reaction Hf(N(CH3)2)3(NH3)(Cp)* → Hf(HN(CH3)2)(N(CH3)2)2(NH2)(Cp)* on Hf/N-terminated HfN(100) by RPBE//rev-vdW-DF2 (remark: this method puts whole depositions too far uphill) -> reaction energy at infinite separation of the adsorbed species -0.82 eV
step in which adsorbed CHCCHCCH and adsorbed O react to give adsorbed CHCCHCC and adsorbed OH on Ir(100) by RPBE//rev-vdW-DF2 (remark: not checked against measurements) -> reaction energy at infinite separation of the adsorbed species 0.24 eV
the reaction SiI3CH3* → SiI2CH3* + I* on Mo/Si-terminated tetragonal MoSi2(110) by RPBE//rev-vdW-DF2 (remark: not checked against measurements) -> reaction energy at infinite separation of the adsorbed species -0.74 eV
the reaction HCOOH* → CHOH* + O* on Ru(0001) precovered with 5.9 CH3 per nm², 1.02 nm² cell by r2SCAN+rVV10//rev-vdW-DF2 (remark: not checked against measurements; an adsorbed state may be short-lived) -> reaction energy at infinite separation of the adsorbed species -0.28 eV